Computed values

* 4H-SiC, P(i) center: DD-RSH-CAM (remark: further charges may be stable) (3+/1+) level relative to the valence band maximum 1.17 eV, (3+/1+) level's depth below the conduction band minimum 2.18 eV, (1+/1−) level relative to the valence band maximum 2.35 eV, (1+/1−) level's depth below the conduction band minimum 1.01 eV
* α-Si3N4, Ga(Si) center, Wyckoff position 6c at (0.09, 0.83, 0.29): DD-RSH-CAM (remark: further charges may be stable) photoluminescence linewidth at 300 K for recombination of a conduction-band electron with the defect in charge state 0 0.71 eV
* La3CuO2S3 [Pnma, orthorhombic], (100) facet, S-terminated, with LaO beneath: r2SCAN meta-GGA directionally averaged tensile surface stress 0.4 N/m
* Ba3Mn2IrO9 [R-3m, rhombohedral], (10-11) facet, Ba-terminated, with O beneath, from the bulk band edges: HSE06 hybrid DFT valence band maximum below the vacuum level 4.46 eV
* Mg5ZrPd6 [Immm], (100) surface, ending in Mg5ZrPd6 over Mg5ZrPd6: r2SCAN meta-GGA electron work function 4.08 eV
* Ca2MnAl2Si3O12(OH) [P21/m], (001) surface, ending in half a plane of Al over CaO, from the bulk band edges: r²SCAN+U conduction band minimum below the vacuum level 3.94 eV
* cubic Sc2O3 [Ia-3, cubic], (Zr(Sc) + Si(Sc)) complex: HSE06 hybrid DFT binding energy for Fermi level at the host's own trapped hole's level (isolated defects minus complex) -0.20 eV, binding energy for Fermi energy at mid-gap (isolated defects minus complex) -0.20 eV, binding energy for Fermi energy at the conduction band edge (isolated defects minus complex) 0.10 eV, binding energy for neutral pair from neutral constituents (isolated defects minus complex) 0.87 eV
* Cd0.95Sn0.05Se [P63mc, hexagonal], disordered solid solution: r²SCAN+rVV10 avg. NN spacing (Cd–Se) 2.65 Å, avg. NN spacing (Sn–Se) 2.83 Å
* Y2Co(SO4)2(TeO3)2 [P-1], (001) surface, ending in Y over O, from the bulk band edges: r²SCAN+U valence band maximum below the vacuum level 7.00 eV
* Mg2TeSe [I-42d, tetragonal], V(Te) center: DD-RSH-CAM (2+/0) level relative to the valence band maximum 2.34 eV, (2+/0) level's depth below the conduction band minimum 1.68 eV, acceptor ionization energy (0/1−) 3.56 eV, (0/1−) level's depth below the conduction band minimum 0.46 eV, (1−/2−) level relative to the valence band maximum 3.98 eV, (1−/2−) level's depth below the conduction band minimum 0.04 eV
* Mg5CdO6 [C2/m], Cl on O's site, site 8j at 0.24 0.18 0.24, in the growth that favours it most: r²SCAN with HSE06 band edges defect formation energy at mid-gap 2.90 eV
* BaTi5O11 [P21/c, monoclinic], F(O) center, reduced coordinates (0.21, 0.57, 0.67), position 4e: r²SCAN with HSE06 band edges (remark: further charges may be stable) PL FWHM (300 K, hole capture, initial charge 0) 0.65 eV
* enargite-type Cu3PS4, phosphorus–sulfur anti-site defect pair, charge: 0: r2SCAN meta-GGA energy required to interchange two atoms on nearby lattice sites 3.12 eV
* YScO3 [Pnma], O vacancy, site 8d at 0.19 0.57 0.69: r²SCAN with HSE06 band edges (remark: further charges may be stable) (2+/1+) level relative to the valence band maximum 3.25 eV, (2+/1+) level's depth below the conduction band minimum 3.08 eV, (1+/0) level relative to the valence band maximum 4.04 eV, donor ionization energy (1+/0) 2.29 eV, acceptor ionization energy (0/1−) 5.31 eV, (0/1−) level's depth below the conduction band minimum 1.02 eV
* Zr5Al3 [I4/mcm, tetragonal], (100) facet, Zr-terminated, with Al beneath: r2SCAN meta-GGA sphere-integrated magnetisation of the outermost zirconium atoms 0.10 μB
* C14 Laves phase TmRe2, neutral V(Tm) center, under thulium-rich conditions: r2SCAN meta-GGA unrelaxed defect formation energy 4.94 eV, ΔM_tot (excluding 4f moments) 0.0 μB
* AlN, (V(Al) + C(N)) complex: HSE06 hybrid DFT (remark: C_N–v_Al(-4) may not be converged; C_N–v_Al can rearrange into a lower defect; v_Al can rearrange into a lower defect) binding energy for (C(N)-V(Al))⁴⁻ formed from C(N)¹⁻ + V(Al)³⁻ (isolated defects minus complex) -1.99 eV
* K5AuP2 [P63/mmc, hexagonal], H(i) center, at the allowed chemical potentials that minimize its formation energy: r²SCAN+rVV10 with HSE06 band edges (remark: further charges may be stable) defect formation energy of the +1 charge state for EF at the valence band edge 0.16 eV, defect formation energy of the -1 charge state for EF at the valence band edge 1.43 eV, defect formation energy of the -2 charge state for EF at the valence band edge 3.39 eV
* GaAs, (S(As) + N(As)) complex: HSE06 hybrid DFT (remark: the host may rearrange around N_As–S_As(-1)) defect magnetic moment μ in the q = -1 state 0 μB
* chalcopyrite BeSnAs2 [I-42d, tetragonal], (110) facet, As-terminated, with BeSn beneath, from the bulk band edges: HSE06 hybrid DFT conduction band minimum below the vacuum level 3.92 eV
* Hg3ZnS4 [P-43m], Li on Zn's site, in the growth that favours it most: r²SCAN+rVV10 with HSE06 band edges defect formation energy of the +3 charge state for EF at the valence band edge 1.59 eV, defect formation energy of the +2 charge state for EF at the valence band edge 1.04 eV, defect formation energy of the +1 charge state for EF at the valence band edge 0.68 eV, defect formation energy of the -1 charge state for EF at the valence band edge 0.96 eV
* kappa-phase Zr9Mo4O3, (0001) facet, MoO3-terminated, with 3 Zr beneath: r2SCAN meta-GGA electron work function 3.32 eV
* M-LiTa3O8, O(i) center: r²SCAN with HSE06 band edges (0/2−) level relative to the valence band maximum 2.38 eV, (0/2−) level's depth below the conduction band minimum 2.56 eV
* laurionite (Pb(OH)Cl), (001) facet, Cl-terminated, with H beneath: r2SCAN meta-GGA surface energy per unit area 0.21 J m⁻²